First-principles data

(10-10) Ta2RuN3 surface [No. 189], 13.3 Å thick film
functional: WC
workfunction: 4.54 eV

(001) Tl2HgGeTe4 surface [No. 121], 10.5 Å thick film
functional: r²SCAN
remark: doubtful
workfunction: 5.07 eV

(110) Y4RuCu3 surface [No. 123], 4.8 Å thick film
functional: GGA-PBEsol
workfunction: 3.22 eV

(111) Co surface [No. 225], 6.0 Å thick film
functional: LDA
workfunction: 5.44 eV
expt.: Co (fcc, Fm-3m): work function 5 eV

(100) NpOSe surface [No. 129], 3.8 Å thick film
functional: PBEsol+SOC
remark: doubtful
workfunction: 4.76 eV

MnCoNiSe3, two-dimensional (2D) nanosheet
functional: GGA-PBEsol
remark: doubtful
workfunction: 4.70 eV

(110) Nb5Cu surface [No. 123], 4.7 Å thick film
functional: GGA-PBEsol
workfunction: 4.47 eV

(100) LaAgSb2 surface [No. 129], 8.8 Å thick film
functional: r²SCAN
remark: doubtful
workfunction: 3.85 eV